{"compound": "La3Pd2Cu9", "space_group": "Immm", "method": "r2SCAN", "product of resistivity and electron mean free path along the least favourable axis [×10⁻¹⁶ Ω m²]": 28.9}
{"compound": "monoclinic C2 F1 La2", "space_group": "C2/c", "method": "r2SCAN", "product of resistivity and electron mean free path along the least favourable axis [×10⁻¹⁶ Ω m²]": 470}
{"compound": "Zr2Al3", "space_group": "P4/m", "method": "r2SCAN", "product of resistivity and electron mean free path along the least favourable axis [×10⁻¹⁶ Ω m²]": 19.1}
{"compound": "FeNi3Rh2", "space_group": "C2/m", "method": "r2SCAN", "product of resistivity and electron mean free path along the least favourable axis [×10⁻¹⁶ Ω m²]": 14.7, "spin polarization of the current [%]": 27}
{"compound": "orthorhombic Mn1 P1 Rh1", "space_group": "Pnma", "method": "r2SCAN", "product of resistivity and electron mean free path along the least favourable axis [×10⁻¹⁶ Ω m²]": 30.4, "spin polarization of the current [%]": 39}
{"compound": "double perovskite Sr2MgReO6", "method": "r2SCAN", "product of resistivity and electron mean free path along the least favourable axis [×10⁻¹⁶ Ω m²]": 35.3, "spin polarization of the current [%]": 100}
{"compound": "Ta2W", "space_group": "P-3m1", "method": "r2SCAN", "product of resistivity and electron mean free path along the least favourable axis [×10⁻¹⁶ Ω m²]": 7.07}
{"compound": "tetragonal Au2 Pd4 Sr1", "space_group": "I4/mmm", "method": "r2SCAN", "product of resistivity and electron mean free path along the least favourable axis [×10⁻¹⁶ Ω m²]": 26.0}
{"compound": "tetragonal In2 Sc1 Sr1", "space_group": "P4/mmm", "method": "r2SCAN", "product of resistivity and electron mean free path along the least favourable axis [×10⁻¹⁶ Ω m²]": 35.0}
{"compound": "rhombohedral Ba1 Cu1 Ir2", "space_group": "R3m", "method": "r2SCAN", "product of resistivity and electron mean free path along the least favourable axis [×10⁻¹⁶ Ω m²]": 167, "spin polarization of the current [%]": 11}
{"compound": "monoclinic Au5 Ca4 Si3", "space_group": "Cm", "method": "r2SCAN", "product of resistivity and electron mean free path along the least favourable axis [×10⁻¹⁶ Ω m²]": 78.9}
{"compound": "monoclinic N6 Sc3 Ta1 Ti2", "space_group": "C2/m", "method": "r2SCAN", "product of resistivity and electron mean free path along the least favourable axis [×10⁻¹⁶ Ω m²]": 11.5}
{"compound": "rhombohedral Cu3 Ge1 Mg2", "space_group": "R-3m", "method": "r2SCAN", "product of resistivity and electron mean free path along the least favourable axis [×10⁻¹⁶ Ω m²]": 12.9}
{"compound": "rhombohedral As1 Te2 Ti2", "space_group": "R-3m", "method": "r2SCAN+rVV10", "product of resistivity and electron mean free path along the least favourable axis [×10⁻¹⁶ Ω m²]": 67.6}
{"compound": "orthorhombic As4 Fe4 Na1 Sr1", "space_group": "Cmmm", "method": "r2SCAN", "product of resistivity and electron mean free path along the least favourable axis [×10⁻¹⁶ Ω m²]": 79.2}
{"compound": "Ti3Zn", "space_group": "Pmmn", "method": "r2SCAN", "product of resistivity and electron mean free path along the least favourable axis [×10⁻¹⁶ Ω m²]": 30.3}
{"compound": "Nowotny phase Nb5Si3N", "method": "r2SCAN", "product of resistivity and electron mean free path along the least favourable axis [×10⁻¹⁶ Ω m²]": 25.4}
{"compound": "InRhIrO6", "space_group": "P-31c", "method": "r2SCAN", "product of resistivity and electron mean free path along the least favourable axis [×10⁻¹⁶ Ω m²]": 107, "spin polarization of the current [%]": -100}
{"compound": "hexagonal B6 Li1 V2", "space_group": "P6/mmm", "method": "r2SCAN", "product of resistivity and electron mean free path along the least favourable axis [×10⁻¹⁶ Ω m²]": 23.0}
{"compound": "tetragonal Au4 Rh1 Zn5", "space_group": "P4/mmm", "method": "r2SCAN", "product of resistivity and electron mean free path along the least favourable axis [×10⁻¹⁶ Ω m²]": 14.3}
{"compound": "tetragonal Al4 Au1 Cu3 La2", "space_group": "P-4m2", "method": "r2SCAN", "product of resistivity and electron mean free path along the least favourable axis [×10⁻¹⁶ Ω m²]": 17.9}
{"compound": "tetragonal Ge2 Ti3", "space_group": "P4/mbm", "method": "r2SCAN", "product of resistivity and electron mean free path along the least favourable axis [×10⁻¹⁶ Ω m²]": 25.4}
{"compound": "Er4Pt9Al24", "space_group": "P-1", "method": "r2SCAN", "product of resistivity and electron mean free path along the least favourable axis [×10⁻¹⁶ Ω m²]": 67.9}
{"compound": "rhombohedral Cu1 S2", "space_group": "R-3m", "method": "r2SCAN", "product of resistivity and electron mean free path along the least favourable axis [×10⁻¹⁶ Ω m²]": 14.0}